With DFT-r2SCAN, we obtain for a Ga atom (neighbours O at 1.81, 1.85 and 1.97 Å; nearest metal Ga at 2.87 Å; 1.75 Å from the defect) with the most spin in its sphere at an O vacancy (charge +1; the missing O was bonded to 1 In and 2 Ga; nearest metals Ga at 1.7 Å, In at 2.0 Å, Ga at 2.4 Å, Zn at 2.7 Å and Ga at 3.6 Å) in amorphous indium gallium zinc oxide with an atomic ratio of In:Ga:Zn = 1:2:1 (remark: a learned potential made the glass; this form is never the stable one in HSE06) a s contribution to the local spin moment in the PAW sphere of 0.079 electrons, a p spin population ρp inside the atom's PAW sphere of 0.092 electrons and a local d spin magnetization in the PAW sphere of 0.008 electrons. Calculations on the loss of H⁺ from [TaOF3(OH)(H2O)]⁻ to give [TaOF3(OH)2]²⁻ in aqueous solution with PBE0-D3(BJ)/SMD//B3LYP-D4 with 12 explicit outer waters (remark: the same calculation in ωB97M-V/SMD missed its lab check; the method's mean absolute error on like measurements is 2.2 log units) yield a negative base-10 logarithm of the acid dissociation constant at 25 °C of 7.4. With optB88-vdW//rev-vdW-DF2, we obtain for CH3C(C)O adsorbed on Cu(111) (remark: the same calculation in rev-vdW-DF2 missed its lab check) a formation energy E_f with respect to gaseous CH4, H2O and H2 of 4.46 eV. With r2SCAN+rVV10, we obtain for RuCp2 adsorbed on Ge(100)-(2×1), with one H on each dimer atom (molecularly adsorbed at 0.78 per nm²) a shortest non-bonded adsorbate Ru to surface H distance of 3.19 Å.